Calculated properties

When N replacing O in the TiN(001)/m-HfO₂(010)/TiN(001) MIM stack (3-fold Hf-coordinated site in m-HfO₂, 4.3 Å from the electrode's outermost plane at interface 1, 9.4×10¹³ cm⁻²) is calculated with hybrid DFT (HSE06) (remark: one site in one model; includes another atom's leaving its site; includes a wider rearrangement of the stack; not checked against measurements), the formation energy at the metal gate Fermi level, chemical potentials from N₂ and O₂ molecules is 1.74 eV.
When F substituting for O in an orthorhombic Hf₀.₅Zr₀.₅O₂ stack between TiN(111) electrodes with 5.6 nm⁻² excess O (site coordinated to 2 Hf and 3 Ti, 2.0 Å from the electrode's surface plane at interface 1, 6.3×10¹³ cm⁻²) is calculated with LAK (remark: one site in one model; the defect moves or rebonds away from this site; not checked against measurements), the formation energy at the metal gate Fermi level, chemical potentials from F₂ and O₂ molecules is 1.31 eV.
We ran DFT-PBEsol on an interstitial H atom in a stack of orthorhombic Hf₀.₅Zr₀.₅O₂ sandwiched between W(001) electrodes (at a depth of 3.0 Å into the electrode from interface 1, 7.5×10¹³ cm⁻²) (remark: one site in one model; not checked against measurements) and found that its ΔEf at the gate-electrode Fermi level, H₂ molecules as reference is 0.40 eV.
When F in place of O in the a-HfO₂ stack between W(110) electrodes, with an added 6.2 O/nm² (site coordinated to 1 Hf and 2 W, 1.6 Å from the electrode's surface plane at interface 1, 8.8×10¹³ cm⁻²) is calculated with DFT-PBEsol (remark: one site in one model; not checked against measurements), the formation energy at the metal gate Fermi level, chemical potentials from F₂ and O₂ molecules is 0.76 eV.
We ran DFT-PBEsol on Mo on Hf's site in a stack of monoclinic HfO2(010) between Mo(110) electrodes (site coordinated to 1 Mo and 5 O, 2.2 Å from the electrode's surface plane at interface 1, 9.4×10¹³ cm⁻²) (remark: one site in one model; includes a wider rearrangement of the stack; not checked against measurements) and found that its formation energy at the electrode's Fermi level (against bcc Mo and hcp Hf) is 3.56 eV.
We ran DFT (r2SCAN) on O interstitial in a metal–insulator–metal stack of amorphous Al₂O₃ with Mo(110) electrodes (interface 1, 8.8 Å from the electrode's outer plane, in the amorphous Al₂O₃ film, 8.9×10¹³ /cm²) (remark: one site in one model; includes another atom's leaving its site; includes a wider rearrangement of the stack; a lone defect's would differ; only one void was searched; not checked against measurements) and found that its ΔEf at the gate-electrode Fermi level, O₂ molecules as reference is -4.17 eV.
We ran hybrid DFT (HSE06) on an O vacancy in a stack of monoclinic HfO2(010) between Pt(111) electrodes (2.1 Å from the electrode's outer plane at interface 1, at a site bonded to 2 Hf + 1 Pt, 9.4×10¹³ per cm²) (remark: one site in one model; run without spin; not checked against measurements) and found that its ΔEf at the gate-electrode Fermi level, O₂ molecules as reference is 2.28 eV, its O scavenging energy, site to electrode interstitial (negative if favorable) is 3.45 eV and its E(O moved to nearer interface) − E(O at this site) is 0.08 eV.
We ran LAK on a C vacancy in a stack of monoclinic HfO2(001) between Ti3AlC(001) electrodes (2.0 Å inside the electrode from interface 1, at a site bonded to 6 Ti, 7.5×10¹³ per cm²) (remark: one site in one model; not checked against measurements) and found that its formation energy at the electrode's Fermi level (against graphite) is 1.70 eV.
We ran DFT (r2SCAN) on H_i in a supercell of m-ZrO₂(010) between TiN(001) electrode slabs with an added 5.5 O per nm² (at a depth of 3.3 Å into the electrode from interface 1, 9.2×10¹³ cm⁻²) (remark: one site in one model; only metastable here; not checked against measurements) and found that its ΔEf at the gate-electrode Fermi level, H₂ molecules as reference is 2.21 eV.
We ran hybrid DFT (HSE06) on interstitial O in a heterostructure of amorphous Ta₂O₅ between TiN(001) electrodes (at a depth of 2.2 Å into the electrode from interface 1, 8.6×10¹³ cm⁻²) (remark: one site in one model; the defect moves or rebonds away from this site; not checked against measurements) and found that its ΔEf at the gate-electrode Fermi level, O₂ molecules as reference is 0.88 eV.
We ran hybrid DFT (HSE06) on C substituting for O in a stack of amorphous SiO₂ sandwiched between TiN(001) electrodes, with 1.7 nm⁻² of excess O (site coordinated to 2 Si and 1 Ti, 2.7 Å from the electrode's surface plane at interface 1, 8.6×10¹³ cm⁻²) (remark: one site in one model; the defect moves or rebonds away from this site; includes another atom's leaving its site; not checked against measurements) and found that its ΔE_form (Fermi level of the electrode, bulk graphite and O₂ molecule references) is 6.17 eV.
When Al on Ta's site in a stack of monoclinic HfO2(001) between TaC(001) electrodes (in the electrode's outer plane at interface 1, at a site bonded to 5 C + 1 O, 7.5×10¹³ per cm²) is calculated with DFT (r2SCAN) (remark: one site in one model; includes another atom's leaving its site; not checked against measurements), the formation energy at the electrode's Fermi level (against fcc Al and bcc Ta) is 1.75 eV.
We ran DFT (r2SCAN) on an oxygen vacancy in an O-rich Mo(110)/a-SiO₂/Mo(110) stack (1.8 additional O per nm²) (amorphous SiO₂ region, 9.2 Å away from the last atomic plane of the electrode at interface 1, bonded to 2×Si, 8.9×10¹³ cm⁻²) (remark: one site in one model; includes a wider rearrangement of the stack; not checked against measurements) and found that its ΔEf at the gate-electrode Fermi level, O₂ molecules as reference is 6.35 eV, its O scavenging energy, site to electrode interstitial (negative if favorable) is 5.39 eV and its E(O moved to nearer interface) − E(O at this site) is 2.23 eV.
We ran DFT-PBEsol on interstitial O in a heterostructure of amorphous Al₂O₃ between TiN(001) electrodes (N = 8.6×10¹³ cm⁻², 1.9 Å from the electrode's outermost plane at interface 1) (remark: one site in one model; the defect moves or rebonds away from this site; includes a wider rearrangement of the stack; not checked against measurements) and found that its ΔEf at the gate-electrode Fermi level, O₂ molecules as reference is -4.77 eV.
We ran hybrid DFT (HSE06) on interstitial O in a heterostructure of amorphous HfO₂ between TaN(001) electrodes (N = 8.0×10¹³ cm⁻², 1.9 Å from the electrode's outermost plane at interface 2) (remark: one site in one model; includes a wider rearrangement of the stack; not checked against measurements) and found that its ΔEf at the gate-electrode Fermi level, O₂ molecules as reference is -4.14 eV.